DFT results

r²SCAN+rVV10 predicts that BaCu2GeSe4 (P3121) has a formation energy of -0.84 eV/atom.
r²SCAN+rVV10 predicts that NbPo3 (Cmcm, No. 63) has a formation energy of -0.20 eV/atom.
r²SCAN+rVV10 predicts that ThMo6Te6Se2 (R-3) has a formation energy of -0.58 eV/atom.
r2SCAN gives CsB2PO6 (Pna21, No. 33) (non-spin-polarized) a formation energy of -2.48 eV/atom.
r2SCAN predicts that Hf4Ta5C6 (Cm, No. 8) has a formation energy of -0.86 eV/atom.
r2SCAN gives YScO2(O2) (Cm, No. 8) a formation energy of -3.15 eV/atom.
PBEsol gives Mg3GaO (Pm-3m) a formation energy of -1.00 eV/atom.
r2SCAN predicts that TbZnSn (P63/mmc, No. 194) has a formation energy of -0.70 eV/atom.
r²SCAN+rVV10 predicts that TlBiSe2 (R-3m) has a formation energy of -0.51 eV/atom.
HSE06 gives Cd3BeS4 (I-42m, No. 121) a formation energy of -0.84 eV/atom.
r2SCAN predicts that CaMnSiS4 (C2/c, No. 15) has a formation energy of -1.30 eV/atom.
r2SCAN gives Ir5Si3 (R-3m) a formation energy of -0.64 eV/atom.
r²SCAN+rVV10 predicts that Sc5Sn3O (P63/mcm, No. 193) has a formation energy of -1.36 eV/atom.
r2SCAN gives GaSnSbO6 (P42nm, No. 102) a formation energy of -1.83 eV/atom.
HSE06 predicts that WO3 (P63cm, No. 185) has a formation energy of -2.11 eV/atom. In the lab, WO3 (P21/c) shows a formation enthalpy of -200 kcal/mol.
HSE06 gives TiSn5O12 (P-421m, No. 113) a formation energy of -1.93 eV/atom.